Formula	Space group	System	Theory	Remark	ΔE_sub [eV]
PtNa2S2	Cmc21	Cl on the S site (7-fold site), site fraction 1/12	SevenNet-0 (machine-learned potential)	-	-0.3
Ti2C	I41/amd	Pb substituting for Ti, 1 in 16	PBEsol	-	3.5
AlZnPd4Zr2	P-3m1	In on the Pd site (next to 4 Pd, 3 Zn and 4 Zr), site fraction 1/16	PBEsol	-	1.0
AgMoCl6	R-3	Nb on the Mo site, site fraction 1/4	r²SCAN	-	-2.8
Sc8CAs3S3	R-3m	Si on the As site, site fraction 1/6	r2SCAN+D3(BJ)-ATM	doubtful: it includes the strain energy of another functional's geometry	1.9
NbRbCl6	R-3m	I on the Cl site, site fraction 1/24	r²SCAN	doubtful: it includes the strain energy of another functional's geometry	1.4
SnCd2Si2O8	C2/m	S on the O site (site 2 of 4), site fraction 1/16	vdW-DF2	doubtful: it includes the strain energy of another functional's geometry	3.3
MoTaS3Se	R3m	Te on the Se site, site fraction 1/4	optB88-vdW	-	0.8
Sr2ScBiO6	P21/c	Ba substituting for Sr, 1 in 8	r2SCAN+rVV10+SOC	doubtful: it includes the strain energy of another functional's geometry	0.2
LiSb3O8	P21/c	Mg on the Li site, site fraction 1/4	SevenNet-0 (machine-learned potential)	-	-2.0
Y3RhSi3	P-1	Bi substituting for Si (next to 1 Rh, 1 Si and 7 Y), 1 in 12	r2SCAN+SOC	doubtful: it includes the strain energy of another functional's geometry	0.7
YScAgCu	P4mm	Li substituting for Cu, 1 in 8	PBEsol	-	0.8
NiCo2Rb2S4	Fmmm	Pd on the Ni site, site fraction 1/4	HSE06	-	0.2
Zn2Si2PAs3	C2	Ge on the P site, site fraction 1/4	PBEsol	-	1.4
TiHfSe3Te	P21/m	Bi on the Ti site, site fraction 1/4	r2SCAN+rVV10	doubtful: it includes the strain energy of another functional's geometry	3.2
Ga2SeTe2	Cc	Cl substituting for Se, 1 in 6	r2SCAN+D3(BJ)-ATM	-	0.2